Computed values

Mg$_{2}$Cd$_{3}$AgCu$_{2}$ intermetallic (C222) by DFT (PBEsol) → density of states N(E) averaged over approximately E$_{F}$ ± 0.4 eV 0.260 states/eV per atom
Sc3Fe7Ga2 (C2/m) by r²SCAN+rVV10 → density of states N(E) averaged over approximately E$_{F}$ ± 0.4 eV 0.632 states/eV per atom, spin polarisation near the Fermi level -33.10 %, highest spin magnetic moment among all atomic sites 2.518 Bohr magnetons
Sr5Bi3 (P63/mcm), Y substituting for Sr (3-fold site), 1 in 20 by DFT (PBEsol) → density of states N(E) averaged over approximately E$_{F}$ ± 0.4 eV 0.364 states/eV per atom
HfAsP (P4/nmm), Zr substituting for Hf, 1 in 8 by HSE06 hybrid DFT → density of states N(E) averaged over approximately E$_{F}$ ± 0.4 eV 0.264 states/eV per atom